crystal & system & theory & remark & result \\
\hline
amorphous oxide of In and Zn in the atomic ratio 2:1 & O atom (bonded to 3 In and 1 Zn; 2.82 Å from the defect) at an O vacancy holding two H (charge 0; as two H on metals; the missing O was bonded to 4 In; nearest metals In at 1.7 Å, In at 2.4 Å, In at 2.4 Å, In at 2.8 Å and Zn at 3.7 Å) & r2SCAN meta-GGA & such values missed their lab check; a learned potential made the glass; includes a lasting rearrangement of the glass; the sign means little, as η is near 1 & ¹⁷O quadrupole coupling constant (C_Q) 2.20 MHz; EFG asymmetry parameter η 0.94 \\
amorphous In-Ga-Zn oxide (In:Ga:Zn = 2:1:2) & O atom (bonded to 2 In and 1 Ga; 2.91 Å from the defect) at interstitial H (charge -1; as a hydroxyl; nearest metals In at 2.6 Å, In at 2.7 Å, Ga at 2.7 Å, In at 2.8 Å and In at 3.0 Å) & HSE06 on r2SCAN geometries & such values missed their lab check; a learned potential made the glass; it may ionize in a larger cell; metals trap two of the electrons, and in HSE06 such forms are almost never as stable as charge +1; includes a lasting rearrangement of the glass & ¹⁷O quadrupole coupling constant (C_Q) 4.94 MHz \\
amorphous mixed oxide of indium, gallium and zinc in the atomic proportions 1:2:1 & O atom (bonded to 1 In and 3 Ga at 1.87 to 2.41 Å), quenched, defect-free, sample ID 8 & LAK on r2SCAN geometries & such values missed their lab check; a learned potential made the glass & ¹⁷O quadrupole coupling constant (C_Q) 3.42 MHz \\
amorphous mixed oxide of indium, gallium and zinc in the atomic proportions 3:2:1 & O atom (bonded to 3 In and 1 Zn at 2.13 to 2.17 Å), quenched, defect-free, sample ID 3 & r2SCAN with semicore states & such values missed their lab check; a learned potential made the glass & ¹⁷O quadrupole coupling constant (C_Q) -2.41 MHz \\
amorphous oxide of Ga and Zn in the atomic ratio 5:1 & O atom (bonded to 3 Ga; 2.97 Å from the defect) at an O vacancy (charge 0; the missing O was bonded to 2 Ga and 1 Zn; nearest metals Ga at 1.4 Å, Ga at 1.6 Å, Zn at 2.3 Å, Ga at 2.8 Å and Ga at 3.2 Å) & r2SCAN meta-GGA & such values missed their lab check; a learned potential made the glass & ¹⁷O quadrupole coupling constant (C_Q) 4.97 MHz; EFG asymmetry parameter η 0.28 \\
amorphous oxide of In and Ga in the atomic ratio 1:1 & O atom (bonded to 1 In and 2 Ga; 2.02 Å from the defect) at interstitial H (charge +1; as a hydroxyl; nearest metals In at 2.5 Å, Ga at 2.7 Å, In at 2.7 Å, In at 2.8 Å and Ga at 2.9 Å) & LAK on r2SCAN geometries & such values missed their lab check; a learned potential made the glass & ¹⁷O quadrupole coupling constant (C_Q) 3.77 MHz \\
amorphous oxide of In and Ga in the atomic ratio 1:5 & O atom (bonded to 3 Ga at 1.85 to 1.93 Å) (the lower in coupling of 2 such), quenched, defect-free, sample ID 8 & LAK on r2SCAN geometries & such values missed their lab check; a learned potential made the glass & ¹⁷O quadrupole coupling constant (C_Q) 5.02 MHz \\
amorphous In-Ga-Zn oxide (In:Ga:Zn = 2:3:1) & O atom (bonded to 2 In, 1 Ga and 1 Zn; 3.55 Å from the defect) at an O vacancy (charge +2; the missing O was bonded to 2 In, 1 Ga and 1 Zn; nearest metals In at 2.0 Å, Zn at 2.0 Å, In at 2.4 Å, Ga at 2.6 Å and Ga at 3.6 Å) & r2SCAN meta-GGA & such values missed their lab check; a learned potential made the glass & ¹⁷O quadrupole coupling constant (C_Q) 3.07 MHz; EFG asymmetry parameter η 0.70 \\
amorphous oxide of In and Zn in the atomic ratio 1:3 & O atom (bonded to 2 In and 2 Zn; 2.99 Å from the defect) at an O vacancy (charge +2; the missing O was bonded to 1 In and 3 Zn; nearest metals Zn at 2.2 Å, Zn at 2.4 Å, Zn at 2.4 Å, In at 2.6 Å and Zn at 3.1 Å) & LAK on r2SCAN geometries & such values missed their lab check; a learned potential made the glass & ¹⁷O quadrupole coupling constant (C_Q) -2.66 MHz \\
amorphous mixed oxide of indium, gallium and zinc in the atomic proportions 1:4:1 & O atom (bonded to 2 Ga and 2 Zn; 3.02 Å from the defect) at interstitial H (charge -1; as a hydroxyl; nearest metals Zn at 2.4 Å, Ga at 2.5 Å, In at 2.6 Å, Zn at 2.7 Å and Zn at 2.7 Å) & LAK on r2SCAN geometries & such values missed their lab check; a learned potential made the glass; it may ionize in a larger cell; metals trap two of the electrons, and in HSE06 such forms are almost never as stable as charge +1 & ¹⁷O quadrupole coupling constant (C_Q) 3.96 MHz \\
amorphous mixed oxide of indium, gallium and zinc in the atomic proportions 1:3:6 & O atom (bonded to 1 Ga and 3 Zn; 3.50 Å from the defect) at interstitial H (charge +1; as a hydroxyl; nearest metals Zn at 2.5 Å, Zn at 2.5 Å, Zn at 2.6 Å, Ga at 3.1 Å and In at 3.6 Å) & r2SCAN meta-GGA & such values missed their lab check; a learned potential made the glass; includes a lasting rearrangement of the glass & ¹⁷O quadrupole coupling constant (C_Q) 2.29 MHz; EFG asymmetry parameter η 0.74 \\
amorphous oxide of In and Zn in the atomic ratio 1:1 & O atom (bonded to 4 In; 3.95 Å from the defect) at an O vacancy (charge +2; the missing O was bonded to 2 In and 2 Zn; nearest metals Zn at 2.1 Å, Zn at 2.2 Å, In at 2.3 Å, In at 2.8 Å and In at 3.3 Å) & r2SCAN meta-GGA & such values missed their lab check; a learned potential made the glass & ¹⁷O quadrupole coupling constant (C_Q) 2.45 MHz; EFG asymmetry parameter η 0.70 \\
amorphous mixed oxide of indium, gallium and zinc in the atomic proportions 1:1:2 & O atom (bonded to 2 In, 1 Ga and 1 Zn; 3.53 Å from the defect) at an O vacancy with one H 4.3 Å away (charge -1; as H on metal; the missing O was bonded to 2 In and 2 Zn; the metals nearest to the vacant site are In at 1.7 Å, Zn at 1.9 Å, Zn at 2.0 Å, Zn at 2.6 Å and Zn at 3.3 Å) & LAK on r2SCAN geometries & such values missed their lab check; a learned potential made the glass; it may ionize in a larger cell; metals trap two of the electrons, and in HSE06 such forms are almost never as stable as charge +1; includes a lasting rearrangement of the glass & ¹⁷O quadrupole coupling constant (C_Q) -3.67 MHz \\
amorphous In-Zn oxide (In:Zn = 5:1) & O atom (bonded to 3 In; 2.99 Å from the defect) at an O vacancy (charge 0; the missing O was bonded to 4 In; nearest metals In at 1.9 Å, In at 2.3 Å, In at 2.5 Å, In at 2.7 Å and Zn at 3.1 Å) & r2SCAN meta-GGA & such values missed their lab check; a learned potential made the glass; it may ionize in a larger cell & ¹⁷O quadrupole coupling constant (C_Q) 3.21 MHz; EFG asymmetry parameter η 0.37 \\
amorphous mixed oxide of indium, gallium and zinc in the atomic proportions 5:1:3 & O atom (bonded to 4 In; 3.68 Å from the defect) at interstitial H (charge +1; as a hydroxyl; nearest metals In at 2.5 Å, Ga at 2.5 Å, Zn at 2.9 Å, In at 2.9 Å and In at 3.1 Å) & LAK on r2SCAN geometries & such values missed their lab check; a learned potential made the glass; includes a lasting rearrangement of the glass & ¹⁷O quadrupole coupling constant (C_Q) 3.36 MHz \\
amorphous oxide of Ga and Zn in the atomic ratio 1:5 & O atom (bonded to 1 Ga and 3 Zn; 2.60 Å from the defect) at an O vacancy holding one H (charge +1; as H on metal; the missing O was bonded to 1 Ga and 3 Zn; nearest metals Zn at 1.9 Å, Ga at 2.0 Å, Zn at 2.0 Å, Zn at 2.4 Å and Zn at 3.1 Å) & HSE06 on r2SCAN geometries & such values missed their lab check; a learned potential made the glass & ¹⁷O quadrupole coupling constant (C_Q) 3.44 MHz \\
amorphous oxide of Ga and Zn in the atomic ratio 1:2 & O atom (bonded to 1 Ga and 3 Zn at 1.83 to 2.26 Å), quenched, defect-free, sample ID 4 & LAK on r2SCAN geometries & such values missed their lab check; a learned potential made the glass; the sign means little, as η is near 1 & ¹⁷O quadrupole coupling constant (C_Q) 3.58 MHz \\
amorphous InGaZnO4 generated with a cooling rate of 3 K/ps & O atom (bonded to 3 In and 1 Ga; 3.08 Å from the defect) at an O vacancy with one H 2.2 Å away (charge -1; as H on metal; the missing O was bonded to 1 In, 1 Ga and 2 Zn; the metals nearest to the vacant site are Ga at 1.7 Å, Zn at 1.8 Å, Zn at 2.3 Å, In at 2.4 Å and Zn at 2.9 Å) & r2SCAN meta-GGA & such values missed their lab check; a learned potential made the glass; metals trap two of the electrons, and in HSE06 such forms are almost never as stable as charge +1 & ¹⁷O quadrupole coupling constant (C_Q) -1.61 MHz; EFG asymmetry parameter η 0.57 \\
amorphous oxide of Ga and Zn in the atomic ratio 2:1 & O atom (bonded to 1 Ga and 3 Zn; to 2 Ga and 3 Zn without the defect; 2.32 Å from the defect) at an O vacancy holding two H (charge +2; as one H on metal and a hydroxyl; the missing O was bonded to 2 Ga and 2 Zn; nearest metals Ga at 1.9 Å, Zn at 1.9 Å, Ga at 2.4 Å, Zn at 2.5 Å and Zn at 3.3 Å) & HSE06 on r2SCAN geometries & such values missed their lab check; a learned potential made the glass & ¹⁷O quadrupole coupling constant (C_Q) -3.46 MHz \\
amorphous In-Ga-Zn oxide (In:Ga:Zn = 2:1:3) & O atom (neighbours Zn at 1.94 Å (which has 4 O), In at 2.04 Å (4 O), In at 2.10 Å (5 O); 3.88 Å from the defect) at interstitial H (charge -1; as H on metal; nearest metals Zn at 1.7 Å, In at 1.8 Å, Zn at 2.7 Å, Zn at 2.8 Å and Zn at 3.0 Å) & r2SCAN meta-GGA & such values missed their lab check; a learned potential made the glass; usually not the lowest form at this charge; includes a lasting rearrangement of the glass; the sign means little, as η is near 1 & ¹⁷O quadrupole coupling constant (C_Q) -4.09 MHz; EFG asymmetry parameter η 0.96 \\
amorphous mixed oxide of indium, gallium and zinc in the atomic proportions 10:1:1 & O atom (bonded to 1 In, 1 Ga and 1 Zn; to 3 In and 1 Zn without the defect; 2.58 Å from the defect) at an O vacancy (charge +2; the missing O was bonded to 2 In and 1 Ga; nearest metals Ga at 1.3 Å, In at 2.4 Å, In at 2.5 Å, Zn at 2.9 Å and In at 3.3 Å) & HSE06 on r2SCAN geometries & such values missed their lab check; a learned potential made the glass; includes a lasting rearrangement of the glass & ¹⁷O quadrupole coupling constant (C_Q) 6.05 MHz \\
amorphous In-Ga oxide (In:Ga = 1:2) & O atom (bonded to 1 In and 3 Ga; 2.74 Å from the defect) at an O vacancy holding one H (charge +1; as H on metal; the missing O was bonded to 2 In and 1 Ga; nearest metals Ga at 1.9 Å, In at 2.7 Å, Ga at 3.0 Å, Ga at 3.2 Å and In at 3.2 Å) & HSE06 on r2SCAN geometries & such values missed their lab check; a learned potential made the glass & ¹⁷O quadrupole coupling constant (C_Q) 2.65 MHz \\
amorphous oxide of Ga and Zn in the atomic ratio 1:1 & O atom (bonded to 2 Ga and 2 Zn; 2.79 Å from the defect) at interstitial H (charge -1; as H on metal; nearest metals Ga at 1.6 Å, Ga at 2.5 Å, Zn at 2.7 Å, Ga at 2.8 Å and Zn at 3.0 Å) & LAK on r2SCAN geometries & such values missed their lab check; a learned potential made the glass; usually not the lowest form at this charge; includes a lasting rearrangement of the glass; the sign means little, as η is near 1 & ¹⁷O quadrupole coupling constant (C_Q) -2.97 MHz \\
amorphous oxide of In and Ga in the atomic ratio 2:1 & O atom (bonded to 3 Ga at 1.92 to 2.00 Å), quenched, defect-free, sample ID 6 & LAK on r2SCAN geometries & such values missed their lab check; a learned potential made the glass; the sign means little, as η is near 1 & ¹⁷O quadrupole coupling constant (C_Q) -2.00 MHz \\